DFT results

Crystal, Space group, Functional, Result
KCrF₃, "I4/mcm, #140", r2SCAN+rVV10, electron effective mass m* 2.77 m_0
PdSn₂, "Fm3̄m, #225", r²SCAN, ρ 8.39 g cm⁻³; decomposition energy (negative if stable) -2 meV per atom; cohesive energy of the solid 3.88 eV/atom; DOS at the Fermi level 0.35 per eV per atom
BaMg2RhH8, Pmmm, GGA-PBEsol, calculated band gap 0.00 eV
MgCuAl, "Cmcm, #63", r²SCAN, flat-surface solar absorptance 28 %; localised surface plasmon Q factor (−ε1/ε2) for 250 nm light 1.24; reflectance R at λ = 250 nm 64 %; visible light transmittance of a film 10 nm thick 12 %